Calculated properties

AuTi<sub>3</sub>H<sub>3</sub> in Pm-3n, antimony atom occupying a gold lattice site, on 1 of 4 sublattice sites; PBEsol; DOS near E<sub>F</sub> (about ±0.4 eV): 0.559 states/eV per atom
NaLaC₂O₆ in Pmc2₁, B-on-C substitution (BC) (site 1 of 2), 1 out of 8; LAK (remark: doubtful); net magnetic moment of the simulation cell (spin only): 1.001 μB
sinoite (disilicon dinitride oxide), rhodium atom occupying a silicon lattice site, on 1 of 12 sublattice sites; DD-r²SCANH (remark: doubtful); theoretical largest gap near E<sub>F</sub>: 3.707 eV
Hf3Ti2In in Cmmm, (010) surface, 19.8 Å film; HSE06 (remark: doubtful: it includes the strain energy of another functional's geometry); γ<sub>surf</sub>: 2.17 J/m²
Sn<sub>3</sub>CaS<sub>4</sub> in Cmmm, arsenic atom occupying a sulfur lattice site (next to 2 Ca and 4 Sn), on 1 of 16 sublattice sites; r²SCAN (remark: doubtful: the cells may differ in a second way, such as a distortion that only some of them made, so their differences needn't come from the stated change); substitutional energy: 1.29 eV
Pd<sub>3</sub>MgCa<sub>2</sub>Sb<sub>4</sub> in P-4m2, yttrium atom occupying a calcium lattice site, on 1 of 8 sublattice sites; PET-OMat-S (machine-learned potential); substitutional energy: 0.04 eV
Cu<sub>2</sub>Pd<sub>5</sub>Sb(100) surface in I4/mmm, 6.1 Å slab; PBEsol; theoretical energy band gap: 0.00 eV
Sn<sub>3</sub>Ba<sub>2</sub>O<sub>8</sub>(110) surface in C2/m, 11.4 Å slab; HSE06; mean nearest-neighbor separation: 2.108 angstrom; film thickness measured between the outermost atomic centers: 9.485 angstrom; minimum distance between any two atoms: 1.928 angstrom
GaCr<sub>3</sub>Mn<sub>2</sub>S<sub>8</sub> in R-3m, iron atom occupying a manganese lattice site, on 1 of 4 sublattice sites; r²SCAN; substitutional energy: 1.39 eV
InNi<sub>3</sub> in P6<sub>3</sub>/mmc, palladium atom occupying a nickel lattice site, on 1 of 18 sublattice sites; vdW-DF-C09 (remark: doubtful: it includes the strain energy of another functional's geometry); substitutional energy: -0.29 eV
Zn<sub>4</sub>RuSc<sub>2</sub>(100) surface in P4/nmm, 10.0 Å slab; HISS (remark: doubtful: it includes the strain energy of another functional's geometry); γ<sub>surf</sub>: 1.54 J/m²
Al<sub>4</sub>Mo<sub>3</sub>Ti<sub>5</sub>N<sub>4</sub> in P3m1; rMS-RPBEl (remark: doubtful: it includes the strain energy of another functional's geometry); formation enthalpy: -0.76 eV/atom